## IrMgRbCl$_{6}$ (space group P312), neutral interstitial Mg (Mg$_{i}$), supercell size: 27 atoms
DFT (r2SCAN) results
largest host-atom relaxation distance: 1.138 Å

## MgPbBr4 (space group P2/m)
MACE-MPA-0+D3(BJ) (machine-learned potential) results
average volume per atom: 31 Å^3/atom